Compound, System, Functional, Remark, Result
amorphous InGaZnO4, "O atom (bonded to 1 Ga and 3 Zn; 2.59 Å from the defect) at an O vacancy (charge +2; the missing O was bonded to 2 Ga and 1 Zn; nearest metals Ga at 1.6 Å, Zn at 1.9 Å, Zn at 2.5 Å, Ga at 2.8 Å and Zn at 3.1 Å)", HSE06 on r2SCAN geometries, such values missed their lab check; a learned potential made the glass; includes a lasting rearrangement of the glass, quadrupole coupling C_Q of ¹⁷O 1.94 MHz
an isolated pair of neutral Os and Pb atoms, "lowest electronic state found, relative to the separate atoms", scalar-relativistic CCSD(T), not checked against measurements, interaction energy (0.45 Å apart) 8150.5 eV; interaction energy (1 Å apart) 365.7 eV; interaction energy (1.1 Å apart) 234.7 eV
"clean NiSi(010) (Pnma setting, b the shortest axis)", "Cl atom (bonded to Al) of intact adsorbed AlCl3, surface concentration Γ = 0.89 nm⁻²", PBEsol ΔSCF on r2SCAN+rVV10 geometries, "its lab check passed, but had no case like this; the thin slab distorts; the surface is metastable, as it has a lower form; a charge-transfer final state, so the main line may lie higher", "core-level Cl 2p3/2 binding energy (from the Fermi level, calibrated to one measured line) 198.92 eV"
wurtzite AlN with La on 33.3% of the cation sites, "(0001) film at -2% biaxial strain, one quasi-random Al32La16N48 cell", r2SCAN+rVV10, -, volume per cation site 26.06 Å³; c/a ratio 1.660; mean internal parameter u 0.3758; mean in-plane stress (positive if tensile) -4.9 GPa